First-principles data

Formula & Symmetry & Case & Functional & Remark & Result \\
\hline
Sn(NMe2)4 adsorbed on amorphous Si3N4 with 4.3 NH2 and 4.3 NH per nm² & - & undissociated, 0.86 molecules/nm² & ωB97M-V//r²SCAN+rVV10 & not checked against measurements; partly dissociated, with a bond stretched by over 18%; one small patch, and a learned potential made the glass; the surface is metastable, as it has a lower form; a bond of the surface opens & adsorption energy (negative if bound) -1.60 eV \\
Cu(111) with adsorbed CH$_3$F & - & - & optB88-vdW//rev-vdW-DF2 & the same calculation in rev-vdW-DF2 missed its lab check on binding energies & harmonic free energy of adsorption at 10 Pa (200 °C) 0.74 eV; harmonic free energy of adsorption at 10 Pa (300 °C) 0.93 eV; harmonic free energy of adsorption at 10 Pa (400 °C) 1.11 eV \\
Bi at the Σ5 (310)[001] symmetric tilt grain boundary in fcc Au & - & substituting for Au 1.3 Å from the boundary plane, one solute atom per 0.54 nm² & DFT (r2SCAN) & this method missed its lab check & segregation energy from a substitutional site in bulk Au (negative if bound) -0.61 eV \\
cubic Ru$_3$ZrC & #221 & r2SCAN lattice parameters and atomic positions & PBEsol + Boltzmann transport with a constant relaxation time & the same calculation in r2SCAN missed its lab check on Hall coefficients for a constant mean free path; the mean Hall coefficient's sign depends on the scattering that is assumed & ordinary weak-field Hall coefficient at 295 K (negative if electron-like) 2.04 ×10⁻¹⁰ m³/C \\
quartz (silica) & #154 & Pt$_\text{i}$, total magnetization (μB): 0 for q = 0, 1 for q = -1 & hybrid DFT (HSE06) & one charge is never the lowest (negative U); such energies were too low in their lab check & vertical photoionization energy (electron release from charge -1) 3.43 eV; vertical emission energy if radiative (hole capture at charge -1) 4.39 eV \\
homogeneous gas reaction in which NiCl$_2$ and BH$_3$ swap ligands to yield NiHCl and BH$_2$Cl & - & - & CCSD(T)//ωB97X-D3(BJ) & not checked against measurements; a large T1 diagnostic & reaction enthalpy at 298 K 50.6 kJ/mol \\
pair of neutral Ar and Ti atoms in vacuum & - & energy: CM frame, scattering: classical, potential: repulsive part, state: lowest found & scalar-relativistic ωB97M-V & not checked against measurements & momentum-transfer cross section (at 100 eV) 3.48 Å²; momentum-transfer cross section (at 300 eV) 1.97 Å²; momentum-transfer cross section (at 1000 eV) 0.943 Å²; momentum-transfer cross section (at 3000 eV) 0.421 Å² \\
a-GaZnO (Ga:Zn = 5:1) & - & O atom (bonded to 3 Ga; 3.85 Å from the defect) at interstitial H (charge +1; as a hydroxyl; nearest metals Zn at 2.4 Å, Ga at 2.6 Å, Ga at 2.6 Å, Zn at 2.8 Å and Zn at 2.8 Å) & HSE06 on r²SCAN geometries & such values missed their lab check; a learned potential made the glass & quadrupole coupling C_Q of ¹⁷O 5.32 MHz \\